Simulation summary

With r²SCAN, we obtain for Cd2Zn3S2Te3 (space group R3m) a ΔHf of -0.6 eV/atom. With PBEsol, we obtain for InGa₂B₂P₅ (space group R3m, #160) a ΔHf of -0.1 eV/atom. Calculations on TaMoTe4 (space group Amm2) with r2SCAN+rVV10 yield a ΔHf of -0.3 eV/atom. Calculations on MgAuSn2 (space group Cmcm) with r²SCAN yield a ΔHf of -0.1 eV/atom.